First-principles data

Neutral Ni on the Mg site in NiMg$_{6}$O$_{8}$ (space group Fm$\bar{3}$m, no. 225) (30-atom cell) was studied in r2SCAN meta-GGA, where its mean outward shift of the defect site's first shell of neighbours equals 0.001 Å and its largest shift of a host atom equals 0.012 Å.

Within DFT (PBEsol), a Fe-for-Co substitution in HfCoF$_{6}$ (space group Fm$\bar{3}$m, no. 225) (1 in 4) is found to have a substitution energy of -0.85 eV.

Within PET-OMAD-S (machine-learned potential), SnPdRh$_{2}$ (space group I4/mmm, no. 139) is found to have an elastic constant C44 of 102.3 GPa, a Poisson's ratio (Hill average) of 0.357, a longitudinal speed of sound in a polycrystal of 4.875 km/s, a transverse speed of sound in a polycrystal of 2.297 km/s and an elastic Debye temperature of 311.2 K.

Within r2SCAN+rVV10, the MoScO$_{2}$(11$\bar{2}$0) surface (space group R$\bar{3}$m, no. 166) (6.0 Å film) is found to have a work function of 1.85 eV.

AgScP$_{2}$O$_{7}$ (space group C2, no. 5) was studied in PBEsol+U, where its calculated widest gap near the Fermi level equals 3.045 eV and its calculated gap between filled and empty levels equals 3.045 eV.

InCuTeS (space group P1, no. 1) was studied in HSE06 hybrid DFT, where its volume equals 25.7 Å³ per atom.

Cu substituting for Ag in Ba4Rh2Ag (space group I-42d) (1 in 4) was studied in MACE-MPA-0 (machine-learned potential), where its substitution energy equals 0.62 eV.

Neutral Ga on the Al site (next to 3 P and 1 Sb) in ordered Ga$_{0.6}$Al$_{0.4}$P$_{0.4}$Sb$_{0.6}$ (space group R3m, no. 160) (30-atom cell) was studied in MS1, where its density of states within about 0.4 eV of the Fermi level equals 0.035 states/eV per atom.

MgAsP (space group Pna2$_{1}$, no. 33) was studied in WC, where its hole mass (harmonic mean over directions) equals 0.851 m_e.

A neutral Sc vacancy (site 1 of 2) in ScAgTe2 (space group P2/m) (32-atom cell, from the pure elements) was studied in WC (remark: doubtful: it includes the strain energy of another functional's geometry), where its defect formation energy equals 3.58 eV.

Within r2SCAN meta-GGA, a neutral missing K atom in Cd$_{4}$KAs$_{3}$ (space group R$\bar{3}$m, no. 166) (32-atom cell, from the pure elements) is found to have a defect formation energy of 2.42 eV.

Within r2SCAN meta-GGA, a N-for-B substitution in ZnRh$_{5}$Sc$_{2}$B$_{2}$ (space group P4/mbm, no. 127) (1 in 8) is found to have a substitution energy of 2.57 eV.

the ZnCu$_{2}$IrSc$_{4}$(10$\bar{1}$0) surface (space group R$\bar{3}$m, no. 166) (6.6 Å film) was studied in r2SCAN+D3(BJ)-ATM, where its work function equals 3.43 eV.

Within HSE06 hybrid DFT, a neutral Mo-on-W antisite (site 1 of 2) in NbW4MoC6 (space group P-6m2) (48-atom cell) is found to have a density of states within about 0.4 eV of the Fermi level of 0.214 states/eV per atom.

Within DFT (PBEsol), a neutral missing Hf atom (next to 3 C and 1 N) in Hf$_{8}$C$_{3}$N$_{2}$ (space group C2/m, no. 12) (26-atom cell) is found to have a density of states within about 0.4 eV of the Fermi level of 0.400 states/eV per atom.

Within OFR2, a Nb-for-Ta substitution in Ru$_{2}$TaTi$_{3}$ (space group P4/mmm, no. 123) (1 in 4) is found to have a density of states within about 0.4 eV of the Fermi level of 0.650 states/eV per atom.

Within HSE06 hybrid DFT, a P-for-S substitution (site 5 of 6) in Zn$_{2}$HgCd$_{3}$S$_{6}$ (space group P3m1, no. 156) (1 in 18) (remark: doubtful: it includes the strain energy of another functional's geometry) is found to have a substitution energy of 2.52 eV.

Within r2SCAN meta-GGA, a Fe-for-In substitution (next to 2 P and 2 Sb) in ordered InP$_{0.75}$Sb$_{0.25}$ (space group Pmm2, no. 25) (1 in 16) is found to have a net spin moment of the cell of 3 μB and a largest spin moment on one atom of 2.977 μB.

Within DFT-LDA, a neutral missing La atom (13-fold site) in Sn$_{3}$Co$_{2}$La$_{9}$ (space group P$\bar{3}$m1, no. 164) (28-atom cell) is found to have a density of states within about 0.4 eV of the Fermi level of 0.880 states/eV per atom.

Within rVV10, neutral Sn on the Se site in SnHfSe$_{2}$Te$_{2}$ (space group P$\bar{3}$m1, no. 164) (24-atom cell) is found to have a density of states within about 0.4 eV of the Fermi level of 0.344 states/eV per atom.

The (110) surface of ZrFeRhGa (space group F-43m) (6.5 Å film) was studied in MACE-MPA-0 (machine-learned potential), where its surface energy equals 1.64 J/m².

Within r2SCAN+D3(BJ), zeta-Fe2N-type CV$_{2}$ is found to have a density of states within about 0.4 eV of the Fermi level of 0.574 states/eV per atom.

The (11-20) surface of VHfNbC3 (space group P3m1) (9.4 Å film) was studied in r2SCAN+rVV10+SOC, where its density of states within about 0.2 eV of the Fermi level equals 0.422 states/eV per atom.

the Zr$_{2}$N(001) surface (space group I4$_{1}$/amd, no. 141) (7.1 Å film) was studied in MS1, where its work function equals 3.16 eV.